First-principles data

WC-type ruthenium monoboride was studied in DFT (r2SCAN), where its formation energy equals -0.36 eV/atom.
Within r2SCAN+rVV10, Na3Cu3SeS2 (Cmcm, #63) is found to have a formation energy of -0.76 eV/atom.
Within hybrid DFT (HSE06), Ge13Si4 (Fd-3m, #227) is found to have a formation energy of 0.04 eV/atom.
NaPaO3 (R-3c, #167) was studied in r2SCAN+rVV10, where its formation energy equals -3.32 eV/atom.
ScAs2S2 (R-3m, #166) was studied in rev-vdW-DF2, where its formation energy equals -0.95 eV/atom.
Within DFT (r2SCAN), L21 Ru2TaAl is found to have a formation energy of -0.83 eV/atom.
Lu2Sc4SiS5 (C2/m) was studied in DFT (r2SCAN), where its formation energy equals -1.92 eV/atom.
ZnAl2SiN4 (I-4, #82) was studied in DFT (r2SCAN), where its formation energy equals -1.26 eV/atom.